DFT results

SnFe₂Br₈ (space group C2/m)
functional: r2SCAN+U+rVV10
VBM-referenced center of mass of the occupied Br 4p partial DOS: -2.20 eV

K2GeTe5 (space group I4/mcm)
functional: r2SCAN+rVV10
VBM-referenced center of mass of the occupied Te 5s partial DOS: -10.88 eV
Te 5p orbital occupancy per atom: 4.4
VBM-referenced center of mass of the occupied Te 5p partial DOS: -2.41 eV

ZrMnRb₂Se₄ (space group Fddd)
functional: r2SCAN+rVV10
VBM-referenced center of mass of the occupied Se 4p partial DOS: -1.81 eV

SnZn₂Cl₆ (space group C2/c)
functional: r2SCAN+rVV10
VBM-referenced center of mass of the occupied Cl 3p partial DOS: -2.62 eV

Ag₈GeS₆ (space group Pmn2₁)
functional: r²SCAN
VBM-referenced center of mass of the occupied S 3p partial DOS: -3.22 eV

UKBr₅ (space group C2/c)
functional: r2SCAN+U
VBM-referenced center of mass of the occupied Br 4p partial DOS: -1.64 eV

InCuSb₂S₅ (space group Cmc2₁)
functional: r²SCAN
VBM-referenced center of mass of the occupied Sb 5s partial DOS: -8.78 eV
Sb 5p orbital occupancy per atom: 2.3
S 3p orbital occupancy per atom: 4.6
VBM-referenced center of mass of the occupied S 3p partial DOS: -3.40 eV

GaTe (space group C2/m)
functional: r2SCAN+rVV10
VBM-referenced center of mass of the occupied Te 5p partial DOS: -3.04 eV